First-principles data

formula & case & method & remark & result \\
\hline
RuAl(110) surface carrying 12.0 adsorbed oxygen atoms per nm², with no adsorbates beforehand & reaction 1/2 O2(g) → O(surface), surface area of 1.00 nm² per cell & r2SCAN+rVV10 & this method missed its lab check; a rebuilt layer, which a real surface needn't reach; r2SCAN+rVV10's magnetism here may be an artefact; this coverage is unstable against its neighbours, or a lower structure was missed & mean reaction energy (from zero up to this coverage) -3.69 eV; mean reaction energy (from 8.0 per nm² up to this coverage) -3.56 eV \\
the reaction HBr* → Br* + H* on Si-terminated hexagonal MoSi2(10-11) & - & optB88-vdW//rev-vdW-DF2 & the same calculation in rev-vdW-DF2 missed its lab check & activation barrier from the adsorbed reactant 0.09 eV; energy of the transition state relative to the gas-phase reactant -0.23 eV \\
gas-phase dissociative ionization e⁻ + Ru(allyl)(CO)2 → Ru(allyl)(CO)⁺ + CO + 2 e⁻ & - & PBE0-D3(BJ)//ωB97X-D3(BJ) & not checked against measurements & thermochemical threshold energy at 0 K 9.19 eV \\
bare Cu(111) & F atom (bonded to Mo; F-Mo 1.86 Å) of intact adsorbed MoF6, coverage 1.14 per nm² & RPBE ΔSCF on r2SCAN+rVV10 geometries & not checked against measurements; a charge-transfer final state, so the main line may lie higher & core-level F 1s binding-energy shift (relative to F bonded to Mo in gaseous MoF6, after adding the adsorbate-free surface's work function) -5.17 eV \\
clean m-HfO₂(1̄11) & surface O atom (bonded to 2 Hf, and to Hf of the adsorbate; level with the adsorbate-free surface's top heavy atom) beside intact adsorbed HfCl4, surface coverage 0.76 nm⁻² & r2SCAN ΔSCF on r2SCAN+rVV10 geometries & its lab check passed, but had no case like this; partly dissociated, with a bond stretched by over 18% & core-level O 1s binding energy (from the vacuum level of the adsorbate-free surface, calibrated to one measured line) 535.63 eV; core-level O 1s binding-energy shift (relative to the substrate's own line) 0.15 eV; initial-state part of the O 1s shift (relative to the substrate's own line) 0.08 eV; final-state (screening) part of the O 1s shift (relative to the substrate's own line) 0.07 eV \\
cleavage of hydrogen from surface-bound CH₂C, with CHC and H both staying adsorbed, on CoSi₂(111) terminated by silicon & - & rev-vdW-DF2 & - & C-H distance in the transition state (breaking bond) 1.51 Å; magnitude of the transition state's imaginary frequency (rigid slab) 821 cm-1; net Bader charge on the adsorbate in the transition state -2.13 e; zero-point correction to the forward barrier -0.11 eV \\
reaction cod* → cyclo[CCH2CH2CHCHCH2CH2CH]* + H* on Si-terminated IrSi(011) (axes b < a < c) & cod: 1,5-cyclooctadiene & RPBE//rev-vdW-DF2 & not checked against measurements & reaction energy (each species adsorbed separately) 0.48 eV \\
bare, unpassivated NiSi(010) (space group No. 62, Pnma setting, b shortest) & F atom (bonded to Mo; 3.0 Å above the adsorbate-free surface's top heavy atom) of intact adsorbed MoF6, surface coverage 0.89 nm⁻² & r2SCAN+rVV10 & the thin slab distorts; the surface is metastable, as it has a lower form; partly dissociated, with a bond stretched by over 18%; at best metastable, as a reacted form is lower & bond length F-Mo 1.86 Å \\
the gas-phase ligand exchange ReF6 + Si2H6 → ReHF5 + SiH3SiH2F & - & r2SCAN-D4//ωB97X-D3(BJ) & not checked against measurements; strong spin-orbit coupling is left out & activation enthalpy at 298 K (from separated reactants, doublet path) 73.1 kJ/mol \\
monoclinic (P21/c) Hf0.5Zr0.5O2 with Ga on 12.5% of the cation sites and compensating vacancies on 3.12% of the O sites & stress-free, one quasi-random Hf14Zr14Ga4O62 cell & r2SCAN+rVV10 & - & monoclinic angle 99.1 degrees; volume per cation site 34.26 Å³ \\
the gas-phase dissociation ZnMe⁺ → Zn + CH3⁺ & - & ωB97M-V//ωB97X-D3(BJ) & not checked against measurements & dissociation energy at 0 K 3.13 eV \\
InGaZnO₄ in the amorphous state & Ga atom (neighbours O at 1.85, 1.85 and 1.87 Å; H at 1.61 Å; nearest metal Zn at 2.93 Å; 1.61 Å from the defect) at an O vacancy holding one H (charge -1; as H on metal; the missing O was bonded to 1 Ga and 2 Zn; nearest metals Ga at 1.7 Å, Zn at 1.9 Å, Zn at 2.1 Å, Ga at 3.2 Å and Ga at 3.6 Å) & LAK ΔSCF on r2SCAN geometries & not checked against measurements; a learned potential made the glass; it may ionize in a larger cell; metals trap two of the electrons, and in HSE06 such forms are almost never as stable as charge +1; without the cell's charged background, about 0.2 eV higher per unit of positive charge & core-level Ga 2p binding-energy shift (relative to its element's mean in the defect-free film) -0.04 eV \\